Relaxed structures from a DFT study of the gas-phase abstraction Sc(N(CH3)2)3 + Cl → Sc(CH3NCH2)(N(CH3)2)2 + HCl

They can include metastable forms and fragments. Learned potentials proposed many of the starting structures.

The reactants' complex (6 C, 1 Cl, 18 H, 3 N and 1 Sc atoms, doublet), relaxed in ωB97X-D3(BJ):
29
pbc="F F F"
Sc 0.227 1.154 0.01
C 1.454 -1.557 0.889
H 1.388 -2.427 0.203
H 2.295 -1.756 1.582
H 0.527 -1.525 1.483
N 1.642 -0.321 0.17
C 2.821 -0.328 -0.666
H 3.739 -0.473 -0.065
H 2.79 -1.146 -1.414
H 2.918 0.629 -1.204
C -1.236 -1.389 -1.134
H -2.068 -1.501 -1.856
H -1.658 -1.295 -0.124
H -0.631 -2.315 -1.188
N -0.444 -0.229 -1.455
C 0.161 -0.281 -2.763
H -0.618 -0.342 -3.547
H 0.765 0.62 -2.943
H 0.806 -1.175 -2.87
C -1.283 0.601 2.778
H -2.224 0.013 2.832
H -1.327 1.352 3.594
H -0.449 -0.082 3.01
N -1.095 1.213 1.486
C -2.145 2.157 1.152
H -2.213 2.994 1.875
H -1.959 2.617 0.16
H -3.145 1.678 1.101
Cl 0.962 3.116 -1.097
